DFT results

| crystal | symmetry | method | electron effective mass m_e* at 2° to [10−1] [m_0] | effective electron mass in the b direction [m_0] | electron effective mass m_e* at 14° to [101] [m_0] |
|---|---|---|---|---|---|
| O6 Te2 Th1 | P21/c, monoclinic | r2SCAN meta-GGA | 1.8 | 2.2 | 4.4 |